Calculated properties

| crystal | system | method | remark | activation energy for molecular desorption from the Arrhenius equation at 250 °C [eV] | log10 of the attempt frequency for molecular desorption in s⁻¹ at 250 °C | base-10 logarithm of the rate constant for desorption of the intact molecule in s⁻¹ at 150 °C | base-10 logarithm of the rate constant for desorption of the intact molecule in s⁻¹ at 250 °C | base-10 logarithm of the rate constant for desorption of the intact molecule in s⁻¹ at 350 °C |
|---|---|---|---|---|---|---|---|---|
| amorphous SiO2 film surface with an areal OH density of 4.1/nm² | bis(ethylbenzene)molybdenum adsorbed on a full inhibitor layer of (dimethylamino)trimethylsilane (bound by SiMe3(NMe2) + H* → SiC3H9* + C2H7N; 2.8 per nm²), less one molecule per cell,, 1.45 nm² cell | transition-state theory on r²SCAN+rVV10 | not checked against measurements; one patch of a glass that a learned potential made; the slab has a lower form; with estimated vibrations | 0.75 | 18.4 | 9.4 | 11.2 | 12.3 |